- tetragonal Be4Te3Se(102) (space group I-42m): DFT-r2SCAN (remark: on (102), C next to Be, H to Te) EFS(CH4 dissociation, adjacent fragments, r²SCAN) 1.47 eV
- monoclinic YZr2N3(10-1) (space group C2/m): DFT-r2SCAN (remark: on (10−1), C next to Zr, H to N) EFS(CH4 dissociation, adjacent fragments, r²SCAN) 0.62 eV
- L12 MnPt3 (space group Pm-3m), (111) surface: DFT-r2SCAN (remark: on (111), C next to Mn, H to Pt) EFS(CH4 dissociation, adjacent fragments, r²SCAN) 0.68 eV
- tetragonal Cr3MnAl2(001) (space group P4mm): DFT-r2SCAN (remark: on the Cr side of (001), next to Cr) EFS(CH4 dissociation, adjacent fragments, r²SCAN) 0.26 eV
- orthorhombic KAlSb4(101) (space group Pnma): DFT-r2SCAN (remark: on (101), C next to Al, H to Sb) EFS(CH4 dissociation, adjacent fragments, r²SCAN) 0.93 eV
- MgPd4Ag (space group Cmmm), (131) surface: DFT-r2SCAN (remark: on (131), nearest to Pd) EFS(CH4 dissociation, adjacent fragments, r²SCAN) 0.30 eV
- half-Heusler TiPtGe (space group F-43m), (100) surface: DFT-r2SCAN (remark: on (100), next to Pt and Ti) EFS(CH4 dissociation, adjacent fragments, r²SCAN) -0.20 eV
- tetragonal Rb2NiO2(110) (space group I4/mmm): DFT-r2SCAN (remark: on (110), C next to Ni, H to O) EFS(CH4 dissociation, adjacent fragments, r²SCAN) 0.64 eV
- PrAgAl2 (space group R-3m), (0001) surface: DFT-r2SCAN (remark: on (0001), nearest to Ag and Pr) EFS(CH4 dissociation, adjacent fragments, r²SCAN) 0.44 eV
- orthorhombic GdCuZn2(010) (space group Cmcm): DFT-r2SCAN (remark: on (010), next to Gd and Zn) EFS(CH4 dissociation, adjacent fragments, r²SCAN) -0.26 eV
- tetragonal DyPd4P3(102) (space group P4/mmm): DFT-r2SCAN (remark: on (102), nearest to Dy and P) EFS(CH4 dissociation, adjacent fragments, r²SCAN) 1.21 eV
- triclinic Mn6Ga29(01-1) (space group P-1): DFT-r2SCAN (remark: on the first side of (01−1), C next to Ga and Mn, H to Mn) EFS(CH4 dissociation, adjacent fragments, r²SCAN) 0.25 eV
- YbCuAl2 (space group R-3m), (10-11) surface: DFT-r2SCAN (remark: on the YbAl side of (10−11), next to Al and Yb) EFS(CH4 dissociation, adjacent fragments, r²SCAN) -0.24 eV
- monoclinic Cd2Ge2As3P(101) (space group C2): DFT-r2SCAN (remark: on (101), C next to Ge, H to P) EFS(CH4 dissociation, adjacent fragments, r²SCAN) -0.45 eV